First-principles data

Task: estimate the r²SCAN result for a Zn atom (bonded to 4 O; 3.95 Å from the defect) at an O vacancy with one H 4.2 Å away (charge -1; as H on metal; the missing O was bonded to 2 In and 2 Zn; the metals nearest to the vacant site are In at 1.6 Å, Zn at 2.0 Å, Zn at 2.5 Å, In at 3.1 Å and Zn at 3.3 Å) in amorphous In-Zn oxide (In:Zn = 1:2) (remark: not checked against measurements; a learned potential made the glass; it may ionize in a larger cell; metals trap two of the electrons, and in HSE06 such forms are almost never as stable as charge +1; without the cell's charged background, about 0.2 eV higher per unit of positive charge; with the core hole its sign may differ).
Answer: Zn 1s BE shift (initial state only) vs. mean Zn BE of the defect-free film -0.27 eV and initial-state contribution to the Zn 1s binding energy shift, referenced to the same atom with no defect present -0.05 eV

Q: What does r²SCAN give for a Zn atom (bonded to 4 O; 3.10 Å from the defect) at interstitial H (charge -1; as H on metal; nearest metals Zn at 1.6 Å, Ga at 2.1 Å, Ga at 2.4 Å, Zn at 3.0 Å and Zn at 3.1 Å) in amorphous oxide of Ga and Zn in the atomic ratio 1:1 (remark: not checked against measurements; a learned potential made the glass; usually not the lowest form at this charge; without the cell's charged background, about 0.2 eV higher per unit of positive charge; with the core hole its sign may differ)?
A: The Zn 1s BE shift (initial state only) vs. mean Zn BE of the defect-free film is -0.09 eV and the initial-state contribution to the Zn 1s binding energy shift, referenced to the same atom with no defect present is 0.00 eV.

Task: estimate the r²SCAN result for a Zn atom (bonded to 4 O; 3.25 Å from the defect) at interstitial H (charge -1; as a hydroxyl; nearest metals Zn at 2.4 Å, Ga at 2.4 Å, Zn at 2.4 Å, Zn at 2.7 Å and Ga at 3.1 Å) in amorphous In-Ga-Zn-O (In:Ga:Zn = 2:1:3) (remark: not checked against measurements; a learned potential made the glass; it may ionize in a larger cell; metals trap two of the electrons, and in HSE06 such forms are almost never as stable as charge +1; without the cell's charged background, about 0.2 eV higher per unit of positive charge; with the core hole its sign may differ).
Answer: Zn 1s BE shift (initial state only) vs. mean Zn BE of the defect-free film 0.48 eV and initial-state contribution to the Zn 1s binding energy shift, referenced to the same atom with no defect present 0.29 eV

Q: What does r²SCAN give for a Zn atom (bonded to 4 O; 2.43 Å from the defect) at an O vacancy holding two H (charge +2; as one H on metal and a hydroxyl; the missing O was bonded to 1 In and 3 Zn; nearest metals In at 1.9 Å, Zn at 2.2 Å, Zn at 2.2 Å, Zn at 2.3 Å and In at 3.3 Å) in amorphous In-Zn oxide (In:Zn = 1:3) (remark: not checked against measurements; a learned potential made the glass; without the cell's charged background, about 0.2 eV higher per unit of positive charge; with the core hole its sign may differ)?
A: The Zn 1s BE shift (initial state only) vs. mean Zn BE of the defect-free film is 0.10 eV and the initial-state contribution to the Zn 1s binding energy shift, referenced to the same atom with no defect present is 0.33 eV.

Task: estimate the r²SCAN result for a Zn atom (bonded to 5 O; 3.79 Å from the defect) at an O vacancy (charge +2; the missing O was bonded to 2 In, 1 Ga and 1 Zn; nearest metals Zn at 2.3 Å, Ga at 2.3 Å, In at 2.4 Å, In at 2.4 Å and Zn at 3.7 Å) in a-InGaZnO₄ (cooling rate 3 K/ps) (remark: not checked against measurements; a learned potential made the glass; without the cell's charged background, about 0.2 eV higher per unit of positive charge; with the core hole its sign may differ).
Answer: Zn 1s BE shift (initial state only) vs. mean Zn BE of the defect-free film 0.28 eV and initial-state contribution to the Zn 1s binding energy shift, referenced to the same atom with no defect present 0.12 eV

Task: estimate the r²SCAN result for a Zn atom (bonded to 5 O; 3.91 Å from the defect) at two interstitial H from a split H2 (charge 0; as one H on metal and a hydroxyl; the metals nearest to either H are Zn at 1.7 Å, Zn at 2.0 Å, In at 2.5 Å, In at 2.6 Å and In at 2.6 Å) in amorphous In-Ga-Zn-O (In:Ga:Zn = 5:1:3) (remark: not checked against measurements; a learned potential made the glass; with the core hole its sign may differ).
Answer: Zn 1s BE shift (initial state only) vs. mean Zn BE of the defect-free film 0.00 eV and initial-state contribution to the Zn 1s binding energy shift, referenced to the same atom with no defect present -0.01 eV

Q: What does r²SCAN give for a Zn atom (bonded to 4 O; 3.44 Å from the defect) at interstitial H (charge -1; as a hydroxyl; nearest metals Zn at 2.5 Å, Zn at 2.6 Å, Zn at 2.7 Å, In at 2.9 Å and Zn at 3.2 Å) in amorphous oxide of In and Zn in the atomic ratio 1:1 (remark: not checked against measurements; a learned potential made the glass; it may ionize in a larger cell; metals trap two of the electrons, and in HSE06 such forms are almost never as stable as charge +1; without the cell's charged background, about 0.2 eV higher per unit of positive charge; with the core hole its sign may differ)?
A: The Zn 1s BE shift (initial state only) vs. mean Zn BE of the defect-free film is 0.16 eV and the initial-state contribution to the Zn 1s binding energy shift, referenced to the same atom with no defect present is -0.01 eV.

Task: estimate the r²SCAN result for a Zn atom (bonded to 4 O; 3.45 Å from the defect) at an O vacancy holding two H (charge +2; as one H on metal and a hydroxyl; the missing O was bonded to 4 Zn; nearest metals Zn at 1.8 Å, Zn at 1.9 Å, Zn at 2.1 Å, Zn at 2.4 Å and Zn at 3.4 Å) in amorphous Ga-Zn oxide (Ga:Zn = 1:2) (remark: not checked against measurements; a learned potential made the glass; without the cell's charged background, about 0.2 eV higher per unit of positive charge; with the core hole its sign may differ).
Answer: Zn 1s BE shift (initial state only) vs. mean Zn BE of the defect-free film 0.28 eV and initial-state contribution to the Zn 1s binding energy shift, referenced to the same atom with no defect present 0.37 eV